Within rev-vdW-DF2, the band of the bend of OH bonded to Si and Zr (mixed with the Si-O stretch of OH bonded to Si; one mode per cell) at the reacting site after the step Zr-O-H* + Hf(NMe2)4 → Zr-O-Hf(NMe2)3* + HNMe2 (earlier: ZrCl4 binds at O-H and loses Cl as HCl, then H2O replaces the grafted group's Cl with OH, releasing HCl (three times)) on (101)-oriented alpha-cristobalite SiO₂ with 4.9 Q3 Si-OH surface sites per nm² (cell covering 1.6 square nanometres) (remark: such values missed their lab check in r2SCAN+rVV10; the product may have lower forms) is found to have a harmonic vibrational frequency of 971 cm^-1.